First-principles data

1. a free-standing (101) film of 8 cation layers cut from monoclinic (P21/c) ZrO2, bare: r2SCAN+rVV10 (remark: not checked against measurements; the k-mesh can miss a band edge) electron affinity measured from the bulk EC to the mean of the two surface vacuum levels 2.05 eV
2. a free-standing (111) film of 2 cation layers cut from polar orthorhombic (Pca21) HfO2, polar axis c, with 1 × (F⁻ added on the positive face and O replaced by F on the negative face) per 45 Å² cell: HSE06 on r2SCAN+rVV10 geometries (remark: not checked against measurements; the k-mesh can miss a band edge) electron affinity of the P+ face measured from the bulk EC 2.59 eV, Eea relative to the bulk conduction-band edge (negatively polarised face) 1.90 eV
3. a free-standing (101) film of 4 cation layers cut from anatase (I41/amd) TiO2, 2×1 cell, with 4 H2O taken up on each face per 39 Å² cell: r2SCAN+rVV10 (remark: not checked against measurements; some molecules are loosely bound and turn easily; sensitive to the arrangement of H; the k-mesh can miss a band edge) electron affinity measured from the bulk EC to the mean of the two surface vacuum levels 5.07 eV
4. free-standing (110) film of 8 cation layers cut from zinc blende (F-43m) ZnO, orientation given in the axes of a 4.5 × 4.5 × 4.5 Å cell, both faces clean: HSE06 on r2SCAN+rVV10 geometries (remark: not checked against measurements; the k-mesh can miss a band edge) electron affinity measured from the bulk EC to the mean of the two surface vacuum levels 4.63 eV